[r2SCAN molecular dynamics] hydroxylated monoclinic HfO2(-111), with 2.3 terminal OH and 2.3 bridging OH per nm², after adding 3.1 HF per nm², one impact of a neutral 25 eV Ar atom, incident along the normal, on a line that passes 0.31 Å from Hf 2.1 Å below the top and 1.68 Å from O 1.6 Å below the top, slab at 0 K, depths below the host's highest atom, negative above it (remark: one trajectory, not a mean): increase in potential energy at t = 1.2 fs = -0.03 eV, increase in potential energy at t = 7.1 fs = -0.07 eV, increase in potential energy at t = 13 fs = -0.06 eV, increase in potential energy at t = 18.9 fs = 0.70 eV, increase in potential energy at t = 26.1 fs = 11.41 eV, increase in potential energy at t = 30.1 fs = 20.81 eV